Computed values

tetragonal CuIn2AsS2(100) surface in I-4m2 (4.1 Å thick) was studied in r2SCAN, where its theoretical band gap equals 1.06 eV.
A substitutional palladium impurity at the rhodium site in tetragonal YbRh2Si2 (ytterbium dirhodium disilicide) in I4/mmm (1 out of 10) was studied in HSE06, where its average DOS within approximately ±0.4 eV of the Fermi level equals 0.305 states/eV per atom.
Within r²SCAN+rVV10, Cu substituting for Mg in MgZn3SSe3 in Cm (1 in 4) is found to have a substitutional energy of 3.18 eV.
Within PBEsol, monoclinic LiBaGaP2(100) surface in C2/m (16.2 Å thick) is found to have a theoretical lowest direct bandgap of 0.402 eV.
triclinic ordered ZnSi0.25Ge0.75O3 in P-1 was studied in PBEsol, where its total (electronic + ionic) dielectric constant equals 40.5.
A substitutional selenium impurity at the sulfur site (next to 3 Cd and 1 Mn) in tetragonal Cd4MnS5 in I-4 (1 out of 15) was studied in CAM-B3LYP, where its theoretical max. energy gap near EF equals 4.548 eV, its theoretical energy separation between the highest filled and lowest empty states equals 4.548 eV, its net spin magnetisation per cell equals 15 Bohr magnetons and its largest atomic spin magnetic moment equals 4.452 Bohr magnetons.
tetragonal IrRh2Pt(110) surface in P4/mmm (7.6 Å thick) was studied in HSEsol+SOC, where its theoretical band gap equals 0.00 eV.
rhombohedral Be2Zn3Se5(11-20) surface in R3m (3.8 Å thick) was studied in sX-LDA, where its ionization potential (IP) equals 6.84 eV.
trigonal TiCo2As2 in P-3m1 was studied in PBEsol, where its average DOS within approximately ±0.4 eV of the Fermi level equals 0.842 states/eV per atom.
Within r2SCAN, trigonal LiLuTe2 in P-3m1 is found to have a cell volume per atom of 27.7 Å³ per atom.
Within HSE06+D3, triclinic ordered ZrBr0.5Cl1.5I2 in P1 is found to have a cell volume per atom of 37.7 Å³ per atom.
monoclinic Rb2SrSn2Se4 in C2/m was studied in rMS-RPBEl (remark: doubtful: it includes the strain energy of another functional's geometry), where its heat of formation equals -1.05 eV/atom.
A substitutional thallium impurity at the aluminum site (site 1 of 2) in tetragonal ordered RhIn0.2Al0.8 in P4/mmm (1 out of 16) was studied in HSEsol, where its average DOS within approximately ±0.4 eV of the Fermi level equals 0.193 states/eV per atom.
orthorhombic CaSn2S5 in Pmmn was studied in GW (G₀W₀@PBEsol), where its theoretical lowest direct bandgap equals 2.326 eV.
Within PBEsol, monoclinic Ba3Pt7Ga2(100) surface in C2/m (13.8 Å thick) is found to have a surface energy γ of 1.13 J m⁻².
orthorhombic ZnGePAs in I212121 was studied in PBEsol, where its B0 equals 76 GPa.
Within PBEsol, the (111) surface of Mn8N in Fm-3m (8.2 Å film) (remark: doubtful) is found to have a surface energy γ of 3.17 J m⁻².
Within r2SCAN, orthorhombic Al4TiGeO10 in Amm2 is found to have a heat of formation of -3.00 eV/atom.
Within r2SCAN, a substitutional silicon impurity at the gallium site in orthorhombic Sr2Au3Ga in Pmm2 (1 out of 4) is found to have a substitutional energy of 0.14 eV.
trigonal ordered Hg0.25Zn0.75Se(11-20) surface in P3m1 (4.1 Å thick) was studied in r²SCAN+SOC (remark: doubtful: it includes the strain energy of another functional's geometry), where its surface energy γ equals 0.24 J m⁻².
K2MnH6 in Fm-3m was studied in LDA (VWN), where its largest atomic spin magnetic moment equals 2.883 Bohr magnetons.
Within r2SCAN, rhombohedral Ba2SrNb2O8 in R-3m (remark: doubtful: the cell and its end members may not have kept one structure) is found to have a Ba3Nb2O8–Sr3Nb2O8 mixing energy (R-3m endmembers as reference) of 16.71 meV per atom.
hexagonal ordered Cs0.5K0.5S in P-62m was studied in r2SCAN (remark: doubtful), where its hole eff. mass (directional harmonic avg.) equals 2.929 m_0.
Within r2SCAN, a (001) film of Ta4Mo (~8 Å thick ({100} of the parent cubic lattice), outermost Ta replaced by V) is found to have an average DOS within approximately ±0.2 eV of the Fermi level of 1.020 states/eV per atom.